r2SCAN gives the (110) face of AlSb (aluminum antimonide) a surface energy γ of 0.65 J m-2.
r2SCAN predicts that the monoclinic Na₅AgO₄(131) surface [C2/m] has a surface energy γ of 0.76 J m-2.
r2SCAN predicts that the (310) surface of Y2Co3Al9 [Cmcm] (no spin) has a surface energy γ of 1.70 J m-2.
r²SCAN+D4 gives the (110) face of triclinic P₄S₁₀ (phosphorus pentasulfide) [P1̄] a surface energy γ of 0.11 J m-2.